DFT results

DFT (r2SCAN) run on CuAl2 in I4/mcm, Mn-F pair (Mn on Cu's site and interstitial F), θ phase structure, 96-site supercell, 3.31 Å apart, sharing 1 host neighbour, F beside 2 Al (remark: leaves out electrons at density maxima between the atoms) finished: Bader charge on Mn = -1.83 e, Bader charge on F = -1.02 e
DFT (r2SCAN) run on tantalum(III) nitride in P-6m2, cleavage along a (10-10) plane doped with Mn at Ta sites, WC-type structure, 2.95 Mn per nm² or 1 per 4 primitive cells of the plane, neutral cell, cut between atomic planes 1.70 Å apart, with N outermost on one side and Ta on the other, with Mn in the crystal before cleaving (remark: r2SCAN probably overstates the clean faces' magnetism) finished: Bader charge on Mn = 0.91 e, d_min(Mn-N) = 2.274 Å, local magnetic moment on Mn = 3.32 Bohr magnetons, dilation normal to the plane of the sheet = -0.02 Å